[r2SCAN] hafnium carbodiimide (Pbcn): splitting between the lowest and next conduction bands at the conduction band minimum = 0.45 eV, minimum energy spacing between the highest and second-highest valence bands near the band edge = 0.05 eV, lowest hole effective mass in any crystal direction = 0.67 m_0, effective hole mass mh* along the direction of largest mass = 6.85 m_0, energy separation between the VBM and the opposite-spin valence band edge = 0.00 eV, VB1–VB2 splitting at the VBM = 0.30 eV
[r2SCAN] PON (P212121): splitting between the lowest and next conduction bands at the conduction band minimum = 0.22 eV, minimum energy spacing between the highest and second-highest valence bands near the band edge = 0.00 eV, lowest hole effective mass in any crystal direction = 1.68 m_0, effective hole mass mh* along the direction of largest mass = 11.58 m_0, energy separation between the VBM and the opposite-spin valence band edge = 0.00 eV, VB1–VB2 splitting at the VBM = 0.04 eV